DFT results

Within SevenNet-0 (machine-learned potential), K2Na5AgSe4 (space group Cm) is found to have a formation energy per atom of -0.96 eV/atom.

ordered Cs$_{0.75}$K$_{0.25}$F (space group Pm$\bar{3}$m, cubic) was studied in PET-MAD-S 1.6 (machine-learned potential), where its formation energy per atom equals -2.86 eV/atom.

ordered GaP$_{0.25}$As$_{0.75}$ (space group Cm, monoclinic) was studied in PET-OMAD-S+D3(BJ) (machine-learned potential), where its formation energy per atom equals -0.29 eV/atom.

Within DFT-LDA, ordered GaSb$_{0.5}$As$_{0.5}$ (space group P4mm, tetragonal) (remark: doubtful: it includes the strain energy of another functional's geometry) is found to have a formation energy per atom of 0.00 eV/atom.

Hf3SnGe2Si2O16 (space group P1) was studied in DFT (PBE) (remark: doubtful: it includes the strain energy of another functional's geometry), where its formation energy per atom equals -2.35 eV/atom.

Within WC, a freestanding sheet of copper nickel iodide (CuNi$_2$I$_6$) (space group C2/m, monoclinic) (1 layer) (remark: not the ground state; doubtful: it includes the strain energy of another functional's geometry) is found to have a formation energy per atom of -0.29 eV/atom.

Within PET-OMat-S (machine-learned potential), L10 CoNi is found to have a formation energy per atom of 0.00 eV/atom.

Within DFT (PBE), SrCaZr$_2$Nb$_4$O$_{16}$ (space group C2, monoclinic) is found to have a formation energy per atom of -2.98 eV/atom.